Calculated properties

- hydroxylated (-111) surface of monoclinic HfO2 with terminal and bridging OH coverages of 2.3 and 2.3 nm⁻², respectively, reaction O-H* + Hf(NEtMe)4 → O-Hf(NEtMe)3* + HNEtMe (Hf(NEtMe)4 = tetrakis(ethylmethylamido)hafnium), surface cell area 1.31 nm²: r²SCAN+rVV10 (remark: not checked against measurements) adsorbed-product state energy with respect to the isolated reactants -3.21 eV, reaction energy from the separated reactants to the separated products -2.68 eV, reaction energy including product desorption, relative to the separated reactants, with the surface annealed -2.95 eV, energy of desorption of the volatile product 0.52 eV
- bare TiN(100), reaction Ru(EtCp)(NC4H4) → C11H12NRu* + H* (by C-H scission, on the surface's metal atoms; Ru(EtCp)(NC4H4) = (ethylcyclopentadienyl)(pyrrolyl)ruthenium) at a full inhibitor layer of acetic acid (bound by AcOH → C2H3O2* + ½ H2; 5.6 per nm²), less one molecule per cell,, 1.78 nm² cell: optB88-vdW//r²SCAN+rVV10 (remark: not checked against measurements; from a constrained structure, not a true saddle) ΔE_TS (vs. separated reactants) 0.21 eV, TS energy on the inhibited surface relative to that on the uninhibited surface, each at its best site 0.79 eV
- clean (111) surface of rhodium, reaction MoO2Cl2 → MoOCl2* + O* at a full inhibitor layer of (dimethylamino)trimethylsilane (bound by SiMe3(NMe2) → SiC5H14N* + ½ H2; 2.0 per nm²), surface cell area 0.99 nm²: r²SCAN+rVV10 (remark: not checked against measurements; r2SCAN+rVV10's magnetism here may be an artefact; the inhibitors move aside, over an unknown barrier) ΔE_TS (vs. separated reactants) -0.71 eV, reaction barrier from the adsorbed state 1.41 eV, TS energy on the inhibited surface relative to that on the uninhibited surface, each at its best site 0.92 eV, adsorbed-product state energy with respect to the isolated reactants -1.60 eV
- wurtzite CoO(0001) with 5.7 bridging OH per nm² (a model of cobalt's native oxide), reaction Ru(PhEt)(Et-chd) → C16H21Ru* + H* (by C-H scission, and then H2O leaves to the gas, taking the surface's OH with it; Ru(PhEt)(Et-chd) = (1-ethyl-1,4-cyclohexadiene)(ethylbenzene)ruthenium), 1.40 nm² cell: r²SCAN+rVV10 d_TS(H–O) of the bond formed in the reaction 1.25 Å, d_TS(C–Co) of the bond formed in the reaction 2.20 Å, d_TS(C–H) of the bond cleaved in the reaction 1.46 Å, lower bound on the imaginary frequency of the transition state 1236 cm-1
- clean (111) surface of copper, bis(N,N'-diisopropylacetamidinato)cobalt adsorbed, surface cell area 1.48 nm²: transition-state theory on rev-vdW-DF2//r²SCAN+rVV10 (remark: this method missed its lab check on desorption; a lower, reacted state exists; the adsorbed molecule has a nearly broken bond) Arrhenius activation energy for molecular desorption (250 °C) 1.55 eV, log10[k_des,mol (s⁻¹)] at 150 °C 4.6, log10[k_des,mol (s⁻¹)] at 250 °C 8.2, log10[k_des,mol (s⁻¹)] at 350 °C 10.6, log10[k_des,mol (s⁻¹)] at 450 °C 12.3
- a-SiO2 slab with 4.1 surface OH per nm², reaction O-H* + Ir(MeCp)(chd) → O-Ir(chd)* + MeCpH (Ir(MeCp)(chd) = (1,3-cyclohexadiene)(methylcyclopentadienyl)iridium), 10 Pa gas pressure, 1.45 nm² cell: transition-state theory on r²SCAN+rVV10 (remark: this method missed its lab check on sticking probabilities; a lower path may exist; one patch of a glass that a learned potential made; the slab has a lower form) Arrhenius activation energy of the reaction from the adsorbed state at 250 °C 1.72 eV, base-10 logarithm of the Arrhenius A factor for reaction from the adsorbed precursor state in s⁻¹ at 250 °C 13.2, log10 of the rate constant from the adsorbed state in s⁻¹ at 250 °C -3.4, log10 of the reverse rate constant in s⁻¹ at 250 °C 3.8, log10 of the reactive uptake coefficient at 250 °C -11.7
- bare cubic TaN(100), distorted, reaction aniline → NHPh* + H* (by N-H scission, on the surface's metal atoms), surface cell area 1.54 nm²: optB88-vdW//r²SCAN+rVV10 (remark: not checked against measurements; a structure isn't fully relaxed; its electronic state is in doubt; the ideal slab's distortion is peculiar to this cell) adsorbed-product state energy with respect to the isolated reactants -2.27 eV
- bare TiC(100) against amorphous SiO2 terminated by 4.1 OH per nm², initial uptake of tricarbonyl(trimethylenemethane)ruthenium with no inhibitor, precursor pressure of 10 Pa: transition-state theory on optB88-vdW//r²SCAN+rVV10 (no better than guessing on published processes) (remark: r2SCAN+rVV10 missed its lab check on sticking probabilities; first steps on ideal surfaces, not a film's selectivity; one patch of a glass that a learned potential made; the limits are for a further step that takes 1 s or no time; the reference surface relaxed to a lower form; the slab has a lower form; this approach missed its lab check on selectivity; uptake on TiC(100) may be too low) log₁₀ of uptake rate on TiC(100) over SiO2 (lower limit, 150 °C) 2.1, log₁₀ of uptake rate on TiC(100) over SiO2 (lower limit, 250 °C) 1.3, log₁₀ of uptake rate on TiC(100) over SiO2 (lower limit, 350 °C) -0.2, upper bound on log10(r_TiC(100)/r_SiO2) at 150 °C 4.6, upper bound on log10(r_TiC(100)/r_SiO2) at 250 °C 5.5, upper bound on log10(r_TiC(100)/r_SiO2) at 350 °C 6.4
- hydroxylated monoclinic ZrO2(-111), with 4.5 bridging OH per nm², carrying the product of O-H* + Mo(NtBu)2(NMe2)2 → O-Mo(NtBu)2(NMe2)* + HNMe2, reaction Mo(NtBu)2(NMe2)* + H2 → MoH(NtBu)(NHtBu)(NMe2)*, 10 Pa gas pressure, 1.33 nm² cell: transition-state theory on rev-vdW-DF2//r²SCAN+rVV10 (remark: not checked against measurements; the product can fall back, so it assumes a further step that takes 1 s; with estimated vibrations) log10 of the net rate per site in s⁻¹ at 150 °C, ignoring competing reactions -17.5, log10 of the net rate per site in s⁻¹ at 250 °C, ignoring competing reactions -15.6, log10 of the net rate per site in s⁻¹ at 350 °C, ignoring competing reactions -15.0, log10 of the net rate per site in s⁻¹ at 450 °C, ignoring competing reactions -14.6
- amorphous Al2O3 with 7.2 OH per nm², carrying the product of O-H* + RuCp2 → O-Ru(C5H5)* + CpH, reaction Ru(C5H5)* + H2 → RuH* + CpH, 1.11 nm² cell: rev-vdW-DF2//r²SCAN+rVV10 (remark: not checked against measurements; one patch of a glass that a learned potential made; the slab has a lower form) adsorbed-product state energy with respect to the isolated reactants 0.26 eV, reaction energy from the separated reactants to the separated products 3.90 eV, reaction energy including product desorption, relative to the separated reactants, with the surface annealed 3.34 eV, energy of desorption of the volatile product 3.65 eV
- clean (110) surface of molybdenum, reaction MoF6 → MoF4* + F* + F* at a full inhibitor layer of trimethoxy(propyl)silane (bound by Si(nPr)(OMe)3 → SiC5H13O2* + CH2O* + ½ H2; 2.0 per nm²), less one molecule per cell,, 10 Pa gas pressure, 1.54 nm² cell: transition-state theory on optB88-vdW//r²SCAN+rVV10 (remark: not checked against measurements; an upper limit; with estimated vibrations) log10 of the reactive uptake coefficient at 400 °C 0.0
- bare C54-TiSi2(001), reaction C3H9Si* → CH3* + C2H6Si* at a full inhibitor layer of (dimethylamino)trimethylsilane (bound by SiMe3(NMe2) → SiC3H9* + C2H6N*; 1.3 per nm²), 1.57 nm² cell: RPBE//r²SCAN+rVV10 (remark: r2SCAN+rVV10 missed its lab check on layers' densities and losses; the products may lie far above their lowest places; the slab has a lower form) reaction energy before product desorption 0.63 eV